Calculated properties

| compound | symmetry | functional | result |
|---|---|---|---|
| As1 Ca3 Sb1 | Cmce, #64 | r2SCAN+rVV10 | main component Vzz of the EFG tensor at Sb -6.76 ×10²¹ V/m²; ηQ(Sb) 0.68; magnitude of the Sb quadrupole coupling constant 88.8 MHz; highest nuclear quadrupole resonance frequency of antimony 24.8 MHz; main component Vzz of the EFG tensor at As 5.54 ×10²¹ V/m²; ηQ(As) 0.58 |
| K5 O1 Tl3 | Cmcm, #63 | DFT-r2SCAN | energy offset between the first and second valence bands 0.00 eV |
| ScRu2In | Fm-3m | DFT-r2SCAN | volume magnetization μ0M 0.070 T; electron spin polarisation at εF -19 % |
| Ce2Ni5Zn2 | R-3m | DFT-r2SCAN | average volume of cerium atoms by Bader partitioning 19.0 Å3; average volume of nickel atoms by Bader partitioning 13.5 Å3; average volume of zinc atoms by Bader partitioning 14.2 Å3 |